{"compound": "near-interface V_C at the polar faces of 4H-SiC under nitrided SiO2", "system": "4H-SiC (0001) Si-face/SiO2 after nitridation, interface 1, 3.8 Å into the 4H-SiC", "method": "HSE06", "remark": "one site in one model; this method missed its lab check", "thermodynamic transition level ε(+2/+1) relative to the 4H-SiC valence band maximum [eV]": 1.45, "thermodynamic transition level ε(+1/0) relative to the 4H-SiC valence band maximum [eV]": 1.58, "thermodynamic transition level ε(0/-2) relative to the 4H-SiC valence band maximum [eV]": 2.58}
{"compound": "an O vacancy with added H near the interface of Al2O3 on 4H-SiC(0001)", "system": "0.8 Å into the amorphous Al2O3 from interface 1, the Si face, (0001), of 4H-SiC against Al2O3", "method": "HSE06", "remark": "one site in one model; a metastable level; includes a wider rearrangement of the stack; this method missed its lab check", "thermodynamic transition level ε(0/-1) relative to the 4H-SiC valence band maximum [eV]": 2.26}